DFT results

Bi2 Pt4 Sb2 Ti3 [I4̄2m], (110) facet, outermost layer Pt, subsurface Ti₂Bi₂, from the bulk band edges | HSE06 | CBM depth below vacuum 3.47 eV
ZnIn₂Se₄ (zinc indium selenide) [I4̄], (110) facet, outermost layer a half layer of ZnIn, subsurface Se, from the bulk band edges | HSE06 | CBM depth below vacuum 4.31 eV
La1 O8 P2 Sc1 [P3̄m1], (0001) facet, outermost layer a half layer of LaO₂, subsurface P, from the bulk band edges | HSE06 | CBM depth below vacuum 0.27 eV
GaAlP2 [I-42d], (101) surface, ending in half a plane of P over Ga, P and Al, from the bulk band edges | r²SCAN | CBM depth below vacuum 3.33 eV
Be1 Se4 Zn3 [I4̄2m], (102) facet, outermost layer Se, subsurface Zn₃BeSe₂, from the bulk band edges | HSE06 | CBM depth below vacuum 3.35 eV
Ag1 Ni1 O8 S2 [P1̄], (010) facet, outermost layer O (out of SO), subsurface S (out of SO) and O, from the bulk band edges | HSE06 | CBM depth below vacuum 8.77 eV
P1 S2 Sc1 Se2 [P1̄], (001) facet, outermost layer S, subsurface Se, from the bulk band edges | HSE06 | CBM depth below vacuum 4.46 eV
Cd1 Cu1 O4 V1 [Cmcm], (100) facet, outermost layer O, subsurface CuCdVO₂, from the bulk band edges | HSE06 | CBM depth below vacuum 3.43 eV
C14H12CdN8S2 [P-1], (001) surface, ending in S over C, from the bulk band edges | HSE06 | CBM depth below vacuum 4.48 eV
phosphophyllite (Zn₂Fe(PO₄)₂·4H₂O), (102) facet, outermost layer O, subsurface H, from the bulk band edges | r2SCAN+U | CBM depth below vacuum 2.97 eV
beta-FeP4 [C2/c], (010) surface, ending in FeP2 over 2 P, from the bulk band edges | HSE06 | CBM depth below vacuum 3.94 eV
As4 K1 N3 O6 [P6/mmm], (112̄0) facet, outermost layer a half layer of O, subsurface KAs₄O₂N₃, from the bulk band edges | HSE06 | CBM depth below vacuum 1.33 eV